crystal  space group  method  remark  energy relative to the I-4m2 phase [meV/atom]
zinc-blende Si0.5Ge0.5  -  GFN1-xTB (tight binding)  -  -422.3
GeSb2Se4  R-3m, no. 166  PET-OMAD-S (machine-learned potential)  doubtful: it includes the strain energy of another functional's geometry  91.26